Computed values

CrLi4NaO4 in No. 59 was studied in PBE+U, where its formation energy from the elements equals -2.0 eV atom⁻¹.

Within HSE06, Al3OsHf2 in No. 194 is found to have a formation energy from the elements of -0.7 eV atom⁻¹.

Co2CaBa3O8 in No. 164 was studied in LDA (remark: not the ground state; doubtful: it includes the strain energy of another functional's geometry), where its formation energy from the elements equals -2.4 eV atom⁻¹.

Sn8Au2Pd3Co in No. 6 was studied in r²SCAN+rVV10 (remark: doubtful: it includes the strain energy of another functional's geometry), where its formation energy from the elements equals -0.3 eV atom⁻¹.